{"formula": "the reaction SiBrI3* → SiI3* + Br* on Si-terminated tetragonal MoSi2(112)", "xc": "r²SCAN+rVV10//rev-vdW-DF2", "remark": "the same calculation in rev-vdW-DF2 missed its lab check", "E_a from the adsorbed reactant [eV]": 0.32, "apparent activation energy relative to the gas-phase reactant [eV]": -0.49}
{"formula": "dissociation of adsorbed cyclo[CH2CHCHCHCHCH] into adsorbed C6H6 and H on the Ru(10-11) surface", "xc": "optB88-vdW//rev-vdW-DF2", "remark": "the same calculation in rev-vdW-DF2 missed its lab check; the saddle is mainly another motion than the bond's breaking", "E_a from the adsorbed reactant [eV]": 0.37}
{"formula": "the reaction O3* → O2* + O* on Ir(111) precovered with 9.7 O per nm²", "case": "1.03 nm² cell", "xc": "r²SCAN+rVV10//rev-vdW-DF2", "remark": "the same calculation in rev-vdW-DF2 missed its lab check on clean surfaces' barriers; the layer rearranges into a higher form than its reference, and a lower one may exist; it may split as it lands; the search may have missed a lower arrangement of the layer; the barrier may be too low, as DFT didn't follow the whole path", "E_a from the adsorbed reactant [eV]": 0.08}
{"formula": "reaction Ti(CH3NCH2)(N(CH3)2)Cl2* → Ti(N(CH3)2)Cl2* + CH3NCH2* on Si-terminated C54-TiSi2(111)", "xc": "rev-vdW-DF2", "remark": "this method missed its lab check; only an estimate, as no saddle converged", "E_a from the adsorbed reactant [eV]": 0.84}
{"formula": "reaction Ni(tmeda)* → Ni* + tmeda* on Al/Ni-terminated NiAl(110)", "case": "tmeda: tetramethylethylenediamine", "xc": "optB88-vdW//rev-vdW-DF2", "remark": "the same calculation in rev-vdW-DF2 missed its lab check; DFT didn't follow the whole path", "E_a from the adsorbed reactant [eV]": 0.92}
{"formula": "elementary step SiH2Cl* → SiHCl* + H* on the Si-terminated (011) surface of PtSi (axes b < a < c)", "xc": "r²SCAN+rVV10//rev-vdW-DF2", "remark": "the same calculation in rev-vdW-DF2 missed its lab check", "E_a from the adsorbed reactant [eV]": 0.54}
{"formula": "elementary step CH2CHCCH* → CHCHCCH* + H* on the Si-terminated (011) surface of IrSi (axes b < a < c)", "xc": "r²SCAN+rVV10//rev-vdW-DF2", "remark": "the same calculation in rev-vdW-DF2 missed its lab check", "E_a from the adsorbed reactant [eV]": 0.71, "apparent activation energy relative to the gas-phase reactant [eV]": -2.52}
{"formula": "the reaction Al(Me-amd)I* → AlI* + Me-amd* on Al/Co-terminated CoAl(110)", "case": "Me-amd: N,N'-dimethylacetamidinate", "xc": "optB88-vdW//rev-vdW-DF2", "remark": "the same calculation in rev-vdW-DF2 missed its lab check; a bond is so stretched that an adsorbate may be little more than its pieces; the barrier may be far too high, as the path may not begin at the reactant's lowest pose", "E_a from the adsorbed reactant [eV]": 0.91}
{"formula": "SiH(CH3)2(a) → Si(CH3)2(a) + H(a) on the Cu(111) facet", "xc": "r²SCAN+rVV10//rev-vdW-DF2", "remark": "the same calculation in rev-vdW-DF2 missed its lab check", "E_a from the adsorbed reactant [eV]": 0.33}
{"formula": "the reaction cyclo[BBB]* → BBB* on Rh(111)", "xc": "r²SCAN+rVV10//rev-vdW-DF2", "remark": "the same calculation in rev-vdW-DF2 missed its lab check; the saddle has no imaginary mode on a rigid slab; the slab's lower magnetic state isn't used", "E_a from the adsorbed reactant [eV]": 0.00}
{"formula": "reaction Ru(acac)(CO)2* → Ru(acac)(CO)* + CO* on Ru/Si-terminated CsCl-type RuSi(110)", "case": "acac: acetylacetonate", "xc": "r²SCAN+rVV10//rev-vdW-DF2", "remark": "the same calculation in rev-vdW-DF2 missed its lab check", "E_a from the adsorbed reactant [eV]": 0.65}
{"formula": "decomposition of chemisorbed or physisorbed CH3CCCCH2 to surface-bound CH2CCCCH2 and H on Co/Si-terminated CoSi2(110)", "xc": "optB88-vdW//rev-vdW-DF2", "remark": "the same calculation in rev-vdW-DF2 missed its lab check", "E_a from the adsorbed reactant [eV]": 0.88}
{"formula": "the reaction Al(N(CH3)2)(Cp)* → Al(Cp)* + N(CH3)2* on Al-terminated θ-CuAl2(001)", "xc": "optB88-vdW//rev-vdW-DF2", "remark": "the same calculation in rev-vdW-DF2 missed its lab check", "E_a from the adsorbed reactant [eV]": 0.95}
{"formula": "reaction chd* → cyclo[CH2CHCHCHCHCH]* + H* on Al-terminated RuAl(100)", "case": "chd: 1,3-cyclohexadiene", "xc": "optB88-vdW//rev-vdW-DF2", "remark": "the same calculation in rev-vdW-DF2 missed its lab check; the program warned about an electronic state", "E_a from the adsorbed reactant [eV]": 1.07, "apparent activation energy relative to the gas-phase reactant [eV]": -0.75}
{"formula": "reaction Mo((CH3)3CNH)(NH2)* → Mo((CH3)3CN)(NH2)* + H* on Mo/N-terminated β-Mo2N(001)", "xc": "r²SCAN+rVV10//rev-vdW-DF2", "remark": "the same calculation in rev-vdW-DF2 missed its lab check; the program warned about an electronic state; the barrier may be too low, as DFT didn't follow the whole path", "E_a from the adsorbed reactant [eV]": 0.95}
{"formula": "CH3C(C)O(a) → CH2C(C)O(a) + H(a) on the Mo(321) facet", "xc": "RPBE//rev-vdW-DF2", "E_a from the adsorbed reactant [eV]": 0.70}
{"formula": "COOH(a) → CO(a) + OH(a) on the tungsten (110) surface", "xc": "RPBE//rev-vdW-DF2", "E_a from the adsorbed reactant [eV]": 0.40}
{"formula": "the reaction NH2* → NH* + H* on Si-terminated TiSi(210) (axes b < c < a)", "xc": "RPBE//rev-vdW-DF2", "E_a from the adsorbed reactant [eV]": 1.05}
{"formula": "reaction Ti(N(CH3)2)2(Cp)* → Ti(N(CH3)2)(Cp)* + N(CH3)2* on Al-terminated γ-TiAl(110)", "xc": "optB88-vdW//rev-vdW-DF2", "remark": "the same calculation in rev-vdW-DF2 missed its lab check; the program warned about an electronic state", "E_a from the adsorbed reactant [eV]": 0.59}
{"formula": "the reaction SiH2Cl2* → SiH2Cl* + Cl* on Si-terminated HfSi(210) (axes b < c < a)", "xc": "optB88-vdW//rev-vdW-DF2", "remark": "the same calculation in rev-vdW-DF2 missed its lab check; it probably has a faster way to split", "E_a from the adsorbed reactant [eV]": 0.23, "apparent activation energy relative to the gas-phase reactant [eV]": -1.47}
{"formula": "the reaction CHNH2* → CHNH* + H* on Si-terminated NiSi2(111)", "xc": "RPBE//rev-vdW-DF2", "E_a from the adsorbed reactant [eV]": 0.74}
{"formula": "conversion of Ta(CH3C(CH2)CH3)Br4* to TaBr4* plus CH3C(CH2)CH3* on the Al3Ta(110) slab terminated by aluminum", "xc": "RPBE//rev-vdW-DF2", "E_a from the adsorbed reactant [eV]": 0.15}
{"formula": "decomposition of chemisorbed or physisorbed SiCl2 to surface-bound SiCl and Cl on Co/Si-terminated CoSi(100)", "xc": "r²SCAN+rVV10//rev-vdW-DF2", "remark": "the same calculation in rev-vdW-DF2 missed its lab check; the saddle has no imaginary mode on a rigid slab; the slab's lower magnetic state isn't used", "E_a from the adsorbed reactant [eV]": 0.23, "apparent activation energy relative to the gas-phase reactant [eV]": -2.66}
{"formula": "reaction Ti(CH3NCH2)(N(CH3)2)* → Ti(N(CH3)2)* + CH3NCH2* on N/Ti-terminated TiN(100)", "xc": "optB88-vdW//rev-vdW-DF2", "remark": "the same calculation in rev-vdW-DF2 missed its lab check; the top lies below the separated reactants or products", "E_a from the adsorbed reactant [eV]": 2.01}